Calculated properties

compound & system & theory & remark & soft-mode frequency along a [cm-1] & soft-mode frequency along b [cm-1] & soft-mode frequency along c [cm-1] & soft-mode share of the ionic permittivity along a & soft-mode share of the ionic permittivity along b & soft-mode share of the ionic permittivity along c \\
\hline
(110)-oriented TiO$_2$/SiO$_2$ superlattice in the rutile structure & 2 and 1 cation planes in turn, stress-free, space group Cmmm, the ideal rutile cell's axes a ≤ b & PBEsol & the same calculation in r2SCAN+rVV10 missed its lab check; functionals give different space groups; undoped rutile TiO2 comes out much too soft & 49 & 49 & 27 & 0.54 & 0.54 & 0.96 \\
TiO$_2$ (anatase) with mixed substitutional and interstitial Ga doping (3 in place of Ti and 1 interstitial per 16 f.u.) & lowest-energy config. found, stress σ = 0, s.g. P1, ideal anatase axes a ≤ b & r²SCAN+rVV10 & this method missed its lab check; the cell is polar, so this may be a frozen ferroelectric's response & 258 & 238 & 313 & 0.35 & 0.21 & 0.09 \\